[TASK] H interstitial adjacent to the Ga-terminated GaAs(001)/HfO₂ interface, 0.7 Å into the amorphous HfO2 from interface 2, the lower cation-terminated (001) face of GaAs against HfO2, bonded to 1 O at charge +1, bonded to 1 O at charge -1 (remark: one site in one model; shallow levels aren't counted; the H stays a proton, with its electrons on the stack's own atoms): stable charge with the Fermi level at the VBM of GaAs = 1 e, stable charge with the Fermi level at the CBM of GaAs = -1 e
[HSE06] H interstitial adjacent to the As-terminated GaAs(001)/Al₂O₃ interface, 7.3 Å into the GaAs from interface 2, the lower As-terminated (001) face of GaAs against Al2O3, bonded to 1 As + 1 Ga at charge +1, bonded to 1 Ga at charge -1 (remark: one site in one model; shallow levels aren't counted; its depth differs with its charge): stable charge with the Fermi level at the VBM of GaAs = 1 e, stable charge with the Fermi level at the CBM of GaAs = -1 e